Calculated properties

We ran DFT-r2SCAN on orthorhombic CdCs2Ge (Cmcm) and found that its volume is 41.6 Å³ per atom.
We ran r2SCAN+U+rVV10 on monoclinic V2OF7 (Pc) and found that its volume is 11.5 Å³ per atom.
When Li2BiS3 (P-1) is calculated with DFT-r2SCAN, the volume is 21.8 Å³ per atom.
When La2RuCuC (P4/mmm) is calculated with DFT-r2SCAN, the volume is 21.7 Å³ per atom.